third transition state in the aqueous cleavage of the Si-Si bond of SiF2-Si on an edge of a ten-atom cage cut from silicon and capped with H, as on a (100) face (a cluster model of silicon) by water (helped by NH3), 3 further explicit waters, etchant at 1 mol/L, associative path; at this point: Si-Si breaks / B3LYP-D4/C-PCM / Si-Si distance (bond to the leaving group): 3.498 Å / magnitude of the imaginary frequency: 49 cm-1
second transition state in the aqueous cleavage of the Si-Si bond of SiF3-Si(SiH3)(GeH3)2 (a cluster model of SiGe) by OH⁻, 3 further explicit waters, etchant at 1 mol/L, associative path; at this point: Si-Si breaks / B3LYP-D4/C-PCM / Si-Si distance (bond to the leaving group): 3.151 Å / magnitude of the imaginary frequency: 73 cm-1
the third intermediate in the aqueous cleavage of the Si-Si bond of Si(SiH3)F2-SiH3 (a cluster model of silicon) by HF2⁻, 6 further explicit waters, etchant at 1 mol/L, associative path; at this point: with the bond broken and a new group on the center / B3LYP-D4/C-PCM / Si-Si distance (bond to the leaving group): 4.425 Å
the second intermediate in the aqueous cleavage of the Si-Si bond of SiH(OSiH3)(SiH3)-SiH3 (a cluster model of silicon's native oxide) by F⁻ with NH4⁺, 3 further explicit waters, etchant at 1 mol/L, its parts already together, associative path; at this point: with the bond broken and a new group on the center / B3LYP-D4/C-PCM / Si-Si distance (bond to the leaving group): 3.096 Å / Si-F distance (new bond): 1.667 Å / angle between the new bond and the bond to the leaving group: 164 degrees